Computed values

## GeOs2Ti [Fm-3m]
hybrid DFT (HSE06) results
frequency of the lowest Γ-point optical mode (negative values denote imaginary frequencies): 196.4 1/cm

## CHf2InNb [P4/mmm]
hybrid DFT (HSE06) results
frequency of the lowest Γ-point optical mode (negative values denote imaginary frequencies): 88.72 1/cm

## AuCa4Cu3Ga2 [Cm], +1% (001) biaxial strain
DFT (r2SCAN) results
frequency of the lowest Γ-point optical mode (negative values denote imaginary frequencies): 60.82 1/cm

## AgInO4Zn2 [I-42m]
DFT (LDA) results
frequency of the lowest Γ-point optical mode (negative values denote imaginary frequencies): 30.92 1/cm

## Mo2Ti2V [R-3m]
HISS results
frequency of the lowest Γ-point optical mode (negative values denote imaginary frequencies): 180.0 1/cm

## Mo2S8TaV [Pmm2], shear strain of +4.5% between the [010] and [100] directions
rVV10 results
frequency of the lowest Γ-point optical mode (negative values denote imaginary frequencies): 19.86 1/cm

## ordered Sc0.2Al0.8N [I-4m2], ε_[100] = -1.5%, uniaxial
DFT-PBEsol results
frequency of the lowest Γ-point optical mode (negative values denote imaginary frequencies): 133.1 1/cm
isotropic average of the lattice thermal conductivity tensor at 300 K: 92.63 W/mK
phonon thermal conductivity κph in the plane normal to c at 300 K: 119.7 W/mK
average κL at 300 K (isotopically pure): 92.71 W/mK

## AgBaFSe [P4/nmm], ε_[100] = +2%, uniaxial
DFT-PBEsol results
frequency of the lowest Γ-point optical mode (negative values denote imaginary frequencies): 51.70 1/cm